Simulation summary

Compound & Symmetry & Case & Theory & Remark & Result \\
\hline
(100)-oriented YFeGe surface & #139 & film 8.0 angstroms in thickness & HSE06 & - & DOS within ~0.2 eV of E$_{F}$ 0.366 states/eV per atom; spin polarization near E$_{F}$ 2.88 %; maximum site-projected spin moment 2.844 μ_B \\
CaLaPd2As2 & P-3m1 & (11-20) surface, 6.4 Å film & PBEsol & - & DOS within ~0.2 eV of E$_{F}$ 0.818 states/eV per atom \\
(010)-oriented Cr$_{4}$N surface & #43 & film 9.2 angstroms in thickness & HSE06 & - & DOS within ~0.2 eV of E$_{F}$ 0.420 states/eV per atom \\
(100)-oriented Mg$_{4}$LaIr$_{2}$ surface & #136 & film 12.6 angstroms in thickness & BEEF-vdW & - & DOS within ~0.2 eV of E$_{F}$ 0.484 states/eV per atom \\
ScNi$_{2}$Cu$_{4}$ & #139 & - & rMS-RPBEl & - & DOS within ~0.2 eV of E$_{F}$ 0.541 states/eV per atom \\
(100)-oriented Ca$_{3}$Ag$_{2}$ surface & #127 & film 8.0 angstroms in thickness & HSE12s+SOC & doubtful & DOS within ~0.2 eV of E$_{F}$ 0.753 states/eV per atom \\
Nb$_{3}$WMo$_{2}$ & - & (010) surface slab, approximately 8 Å in thickness, {100}-oriented in the parent tetragonal frame, rhenium in place of the outermost molybdenum & HSE06 & - & DOS within ~0.2 eV of E$_{F}$ 0.775 states/eV per atom \\
BaSrAl2 & Cmcm & (100) surface, 9.0 Å film & mBEEF & - & DOS within ~0.2 eV of E$_{F}$ 1.074 states/eV per atom \\